First-principles data

| compound | symmetry | case | method | remark | substitution energy [eV] |
|---|---|---|---|---|---|
| TaPd | P4/nmm | Ca substituting for Pd, 1 in 16 | r2SCAN+SOC | doubtful: it includes the strain energy of another functional's geometry | 3.16 |